Simulation summary

Q: What does r2SCAN molecular dynamics give for the recoil ejection of O from the surface of H-capped Si₀.₅Ge₀.₅(100)-(2×1) surface (one H per dimer atom) to which 3.3 O per nm² have been added (single trajectory, O bonded to 2 Si atoms of the slab and 1.36 Å lower than the highest atom, given 12.35 eV of kinetic energy along the outward normal, 1.22 nm² supercell, T = 0 K)?
A: The local magnetic moment in the atomic spheres of the O at 58.73 fs is 1.31 μB and the local magnetic moment in the atomic spheres of the O at 80.17 fs is 1.42 μB.